Within ωB97X-D3(BJ), gaseous ZrCl3(NCO)⁺ (doublet, cation of: trichloro(isocyanato)zirconium) is found to have a maximum Hirshfeld spin population on a single Cl atom of 0.04 and a Hirshfeld spin population on the isocyanato ligand of 0.94.
Within ωB97X-D3(BJ), gaseous TaCl4(OiPr)⁻ (doublet, anion of: tetrachloro(isopropoxo)tantalum) is found to have a maximum Hirshfeld spin population on a single Cl atom of 0.06 and a Hirshfeld spin population (N<sub>α</sub> − N<sub>β</sub>) of the iPrO moiety of 0.00.
Within ωB97X-D3(BJ), gaseous WCl5(SMe2)⁻ (triplet, anion of: pentachloro(dimethyl sulfide)tungsten) is found to have a maximum Hirshfeld spin population on a single Cl atom of 0.13 and a Hirshfeld spin population on the dimethyl sulfide ligand of 0.07.
gaseous SiCl3(NiPr2)⁻ (doublet, anion of: trichloro(diisopropylamino)silane) was studied in ωB97X-D3(BJ), where its maximum Hirshfeld spin population on a single Cl atom equals 0.20 and its Hirshfeld spin population on the diisopropylamido ligand equals 0.07.
Within ωB97X-D3(BJ), gaseous SiCl3(OAc)⁺ (doublet, cation of: (acetato)trichlorosilane) is found to have a maximum Hirshfeld spin population on a single Cl atom of 0.25 and a Hirshfeld spin population on the acetato ligand of 0.74.
gaseous SnCl2(OMe) (name: dichloro(methoxo)tin) was studied in ωB97X-D3(BJ), where its maximum Hirshfeld spin population on a single Cl atom equals 0.14 and its Hirshfeld spin population of the methoxide ligand equals 0.17.
Within ωB97X-D3(BJ), gaseous TaCl4(dmp)⁺ (doublet, cation of: tetrachloro(3-dimethylaminopropyl)tantalum) (remark: the ion is at best metastable) is found to have a maximum Hirshfeld spin population on a single Cl atom of 0.04 and a Hirshfeld spin population on the 3-dimethylaminopropyl ligand of 0.75.
gaseous MoCl3(NEtMe)⁺ (doublet, cation of: trichloro(ethylmethylamido)molybdenum) was studied in ωB97X-D3(BJ), where its maximum Hirshfeld spin population on a single Cl atom equals 0.09 and its Hirshfeld spin population on the NEtMe ligand equals -0.03.
Within ωB97X-D3(BJ), gaseous WCl5(NCMe)⁻ (triplet, anion of: (acetonitrile)pentachlorotungsten) is found to have a maximum Hirshfeld spin population on a single Cl atom of 0.14 and a Hirshfeld spin population on the acetonitrile ligand of 0.11.
Within ωB97X-D3(BJ), gaseous YCl3(OH2)⁺ (doublet, cation of: aquatrichloroyttrium) is found to have a maximum Hirshfeld spin population on a single Cl atom of 0.50 and a Hirshfeld spin population on the aqua ligand of 0.0.
Within ωB97X-D3(BJ), gaseous ZrCl3(OAc)⁻ (doublet, anion of: (acetato)trichlorozirconium) is found to have a maximum Hirshfeld spin population on a single Cl atom of 0.07 and a Hirshfeld spin population on the acetato ligand of 0.09.
gaseous TiCl4(OMe2)⁻ (doublet, anion of: tetrachloro(dimethyl ether)titanium) was studied in ωB97X-D3(BJ), where its maximum Hirshfeld spin population on a single Cl atom equals 0.03 and its Hirshfeld spin population on the dimethyl ether ligand equals 0.02.